- low-density a-InGaZnO4 model with ρ = 5.53 g·cm⁻³, O atom (neighbours Ga at 1.82 Å (which has 4 O), Zn at 1.96 Å (4 O), In at 2.05 Å (5 O); 3.49 Å from the defect) at an O vacancy holding one H (charge +1; as H on metal; the missing O was bonded to 1 Ga and 2 Zn; nearest metals Ga at 1.7 Å, Zn at 1.8 Å, Zn at 2.4 Å, Zn at 3.3 Å and Zn at 3.4 Å): r2SCAN meta-GGA (remark: such values missed their lab check; a learned potential made the glass; the sign means little, as η is near 1) quadrupole coupling C_Q of ¹⁷O 3.67 MHz, field-gradient asymmetry η 0.90